Simulation summary

formula & space group & method & result \\
\hline
TlPbMnCl6 & P1 & r2SCAN+U+rVV10 shifted to the HSE06 gap & long-wavelength refractive index 2.14; ion-clamped dielectric constant 4.58; real part of the complex refractive index at 589 nm 2.35; Δn(λ → ∞) 0.213; birefringence Δn at 589 nm 0.606; optical absorption edge at 1 μm⁻¹ (direct transitions only) 1.77 eV \\
C2H10CrN2O4 & P212121 & r2SCAN+U+rVV10 shifted to the HSE06 gap & long-wavelength refractive index 1.75; ion-clamped dielectric constant 3.06; real part of the complex refractive index at 589 nm 1.79; Δn(λ → ∞) 0.015; birefringence Δn at 589 nm 0.015; Abbe no. 25 \\
TlBi4F13 & I-4 & r2SCAN shifted to the HSE06 gap & long-wavelength refractive index 1.82; ion-clamped dielectric constant 3.31; real part of the complex refractive index at 589 nm 1.85; Δn(λ → ∞) 0.002; birefringence Δn at 589 nm 0.002; Abbe no. 38 \\
TlSbCl6 & C2/c & r2SCAN+rVV10 shifted to the HSE06 gap & long-wavelength refractive index 1.96; ion-clamped dielectric constant 3.86; real part of the complex refractive index at 589 nm 2.02; Δn(λ → ∞) 0.018; birefringence Δn at 589 nm 0.023; Abbe no. 20 \\